{"formula": "cubic VN", "sg": "Fm-3m, #225", "case": "using the NbN cell parameters", "xc": "DFT (PBE)", "mean distance to the nearest neighbour [Å]": 2.212, "mean distance from the V site to its 6 nearest neighbours [Å]": 2.212}
{"formula": "SrCu2Sb2", "sg": "P4/nmm", "case": "-0.5% biaxial strain in the (001) plane", "xc": "DFT (r2SCAN)", "density of states within about 0.2 eV of the Fermi level [states/eV per atom]": 0.285, "energy relative to the unstrained cell [meV/atom]": 0.460, "mean in-plane stress, positive in tension [GPa]": -0.578}
{"formula": "hexagonal BiVS4", "sg": "P-6m2, #187", "case": "ε_[1-100] = -1.2%, uniaxial", "xc": "PBE+D3(BJ)", "computed band gap [eV]": 0.0}
{"formula": "monoclinic SnCSi2O8", "sg": "C2, #5", "case": "ε_biax = -2.25% in the (001) plane, all other strains zero", "xc": "SCAN", "remark": "doubtful: it includes the strain energy of another functional's geometry", "energy relative to the unstrained cell [meV/atom]": -4.575}
{"formula": "trigonal SnC", "sg": "P3m1, #156", "xc": "PET-OMAD-S (machine-learned potential)", "volume [Å³ per atom]": 16}
{"formula": "tetragonal HfZr2TiO8", "sg": "P-42m, #111", "case": "ε_biax = +1.5% in the (001) plane, all other strains zero", "xc": "PET-OMat-S+D3(BJ) (machine-learned potential)", "energy relative to the unstrained cell [meV/atom]": 7.429, "mean in-plane stress, positive in tension [GPa]": 7.011}
{"formula": "monoclinic Bi2RuFeO6", "sg": "C2/m, #12", "xc": "DFT (PBEsol)", "volume [Å³ per atom]": 12}
{"formula": "orthorhombic Cd2ZnSeTe2", "sg": "Imm2, #44", "case": "biaxially strained by +3% in the (100) plane", "xc": "DFT (r2SCAN)", "lattice constant a [Å]": 4.304, "lattice constant b [Å]": 4.578, "lattice constant c [Å]": 19.39, "density [g/cm³]": 5.426, "mean distance to the nearest neighbour [Å]": 2.701, "shortest distance from Se to its first shell of neighbours [Å]": 2.543}
{"formula": "hexagonal Mn2AsP2", "sg": "P63/mmc, #194", "xc": "rev-vdW-DF2", "computed band gap [eV]": 0.0}
{"formula": "RuCoSnAl", "sg": "P4mm", "xc": "MACE-MPA-0 (machine-learned potential)", "remark": "without LO-TO splitting", "highest zone-center phonon frequency [cm⁻¹]": 295}
{"formula": "Ag9InSb2", "sg": "P-6m2", "xc": "DFT (PBE)", "density [g/cm³]": 9.114, "mean distance to the nearest neighbour [Å]": 2.943, "lattice constant a [Å]": 3.125, "lattice constant c [Å]": 28.63, "mean distance from the Sb site to its 12 nearest neighbours [Å]": 3.126}
{"formula": "orthorhombic ZnSiN2", "case": "uniaxially strained by +1.5% along [100], zero transverse strain", "xc": "HSE06@PBE", "computed band gap [eV]": 4.7}